First-principles data

- trigonal Ba10O31Ru6 (P31m), temperature: 300: r²SCAN (remark: without scattering by spins) lattice thermal conductivity along the most conductive direction at room temperature (BTE, r2SCAN) 1.03 W/m-K, average LTC at room temperature excluding isotope scattering, from r2SCAN Boltzmann transport calculations 1.03 W/m-K, r2SCAN-BTE κl ∥ a at room temperature 1.03 W/m-K, BTE-calculated b-direction phonon thermal conductivity κph at room temperature in r2SCAN 1.03 W/m-K, c-axis κ_lat at room temperature from first-principles Boltzmann transport (r²SCAN) 1.03 W/m-K
- monoclinic Be2Ge3O8 (C2/m): r²SCAN lattice thermal conductivity along the most conductive direction at room temperature (BTE, r2SCAN) 53.90 W/m-K
- cubic Bi4Cu3La3 (I-43d), temperature: 300: r²SCAN lattice thermal conductivity along the most conductive direction at room temperature (BTE, r2SCAN) 2.19 W/m-K, average LTC at room temperature excluding isotope scattering, from r2SCAN Boltzmann transport calculations 2.38 W/m-K, four-phonon scattering rate of heat-carrying phonons normalized to their total rate at room temperature (Boltzmann equation, r2SCAN functional) 5.7 %, Λ50 at room temperature (phonon BTE, r2SCAN) 24.7 nm, r2SCAN-BTE κl ∥ a at room temperature 2.19 W/m-K, BTE-calculated b-direction phonon thermal conductivity κph at room temperature in r2SCAN 2.19 W/m-K
- Lu2ScGa3O9 (P63cm), temperature: 300: r²SCAN lattice thermal conductivity along the most conductive direction at room temperature (BTE, r2SCAN) 14.22 W/m-K, average LTC at room temperature excluding isotope scattering, from r2SCAN Boltzmann transport calculations 12.35 W/m-K, four-phonon scattering rate of heat-carrying phonons normalized to their total rate at room temperature (Boltzmann equation, r2SCAN functional) 3.5 %, Λ50 at room temperature (phonon BTE, r2SCAN) 104.3 nm, r2SCAN-BTE κl ∥ a at room temperature 11.32 W/m-K, BTE-calculated b-direction phonon thermal conductivity κph at room temperature in r2SCAN 11.32 W/m-K
- orthorhombic Ag2B4O7 (Fdd2), temperature: 300: r²SCAN lattice thermal conductivity along the most conductive direction at room temperature (BTE, r2SCAN) 1.19 W/m-K, average LTC at room temperature excluding isotope scattering, from r2SCAN Boltzmann transport calculations 0.97 W/m-K, four-phonon scattering rate of heat-carrying phonons normalized to their total rate at room temperature (Boltzmann equation, r2SCAN functional) 13.1 %, Λ50 at room temperature (phonon BTE, r2SCAN) 0.8 nm, r2SCAN-BTE κl ∥ a at room temperature 1.04 W/m-K, BTE-calculated b-direction phonon thermal conductivity κph at room temperature in r2SCAN 1.19 W/m-K
- rock-salt yttrium nitride (Fm-3m): r²SCAN lattice thermal conductivity along the most conductive direction at room temperature (BTE, r2SCAN) 21.22 W/m-K
- monoclinic ordered NaTa0.5Nb0.5O2 (Pm): r²SCAN lattice thermal conductivity along the most conductive direction at room temperature (BTE, r2SCAN) 22.26 W/m-K
- tetragonal Al4O12Si3 (I-42d), temperature: 300: r²SCAN lattice thermal conductivity along the most conductive direction at room temperature (BTE, r2SCAN) 23.24 W/m-K, average LTC at room temperature excluding isotope scattering, from r2SCAN Boltzmann transport calculations 20.94 W/m-K, four-phonon scattering rate of heat-carrying phonons normalized to their total rate at room temperature (Boltzmann equation, r2SCAN functional) 1.5 %, Λ50 at room temperature (phonon BTE, r2SCAN) 86.2 nm, r2SCAN-BTE κl ∥ a at room temperature 23.24 W/m-K, BTE-calculated b-direction phonon thermal conductivity κph at room temperature in r2SCAN 23.24 W/m-K